In3GaSe4 (P3m1) | LDA (remark: doubtful: it includes the strain energy of another functional's geometry) | formation energy from the elements: -0.48 eV per atom
Ti<sub>10</sub>B<sub>5</sub>CSi<sub>4</sub> (Pm, monoclinic) | r²SCAN | formation energy from the elements: -0.58 eV per atom
Mo<sub>2</sub>Ga<sub>2</sub>C (P6<sub>3</sub>/mmc, hexagonal) | PET-MAD-S 1.6 (machine-learned potential) | formation energy from the elements: -0.16 eV per atom
RuZn<sub>2</sub>Si (P6<sub>3</sub>/mmc, hexagonal) | LDA (remark: doubtful: it includes the strain energy of another functional's geometry) | formation energy from the elements: -0.23 eV per atom
ordered Cd<sub>0.8</sub>Hg<sub>0.2</sub>S (Imm2, orthorhombic) | HSE | formation energy from the elements: -0.64 eV per atom
Hf<sub>2</sub>Pt<sub>2</sub>GaBi (I-42d, tetragonal) | PET-MAD-S 1.6 (machine-learned potential) | formation energy from the elements: -0.90 eV per atom
LaCuSTe (P2<sub>1</sub>/c, monoclinic) | r²SCAN | formation energy from the elements: -1.52 eV per atom
ordered PbS<sub>0.5</sub>Se<sub>0.5</sub> (Cm, monoclinic) | WC (remark: doubtful: it includes the strain energy of another functional's geometry) | formation energy from the elements: -0.53 eV per atom
Zr$_{2}$HfSeSTe$_{4}$ (Cm) | MACE-MPA-0 (machine-learned potential) (remark: doubtful: it includes the strain energy of another functional's geometry) | formation energy from the elements: -1.06 eV per atom
Y3IrAu2In3 (P-62m) | GGA-PBEsol | formation energy from the elements: -0.79 eV per atom
Sc<sub>3</sub>Ni<sub>2</sub>Ga (P4/mmm, tetragonal) | r2SCAN+rVV10 | formation energy from the elements: -0.56 eV per atom
Pt<sub>3</sub>Ag<sub>5</sub> (Cmmm, orthorhombic) | HSE | formation energy from the elements: 0.00 eV per atom